Computed values

Crystal; Space group; Theory; Electron effective mass m* [m_0]
K2LiCaBr5; Cmc2_1; r²SCAN+rVV10; 0.91